First-principles data

When the intermediate in the aqueous cleavage of the Si-Br bond of Si(SiH3)3-Br (a cluster model of silicon after a halogen's etch) by HF2⁻ (4 further explicit waters, etchant at 1 mol/L, associative path; at this point: adduct) is calculated with B3LYP-D4/C-PCM, the Si–Br(leaving group) distance is 2.832 Å, the Si–F distance to the incoming group is 1.775 Å and the angle between the newly bound group and the leaving group at the reaction center is 179 °.